{"compound": "RuAs4", "space_group": "C2221, no. 20", "method": "HSE06", "theoretical minimum direct band gap [eV]": 1.29}
{"compound": "Bi4CaO9", "space_group": "P2/c, no. 13", "method": "HSE06", "theoretical minimum direct band gap [eV]": 2.58, "theoretical band gap in the presence of spin-orbit coupling [eV]": 2.38, "mass per unit volume [g/cm^3]": 8.20, "E_hull (compound itself excluded from the hull) [meV atom⁻¹]": 37}
{"compound": "AlSnF5", "space_group": "Immm", "method": "HSE06", "theoretical minimum direct band gap [eV]": 5.38}
{"compound": "Cs5Te3", "space_group": "I4/m, no. 87", "method": "HSEsol", "theoretical minimum direct band gap [eV]": 1.23, "theoretical band gap in the presence of spin-orbit coupling [eV]": 1.06, "mass per unit volume [g/cm^3]": 4.63, "E_hull (compound itself excluded from the hull) [meV atom⁻¹]": 0}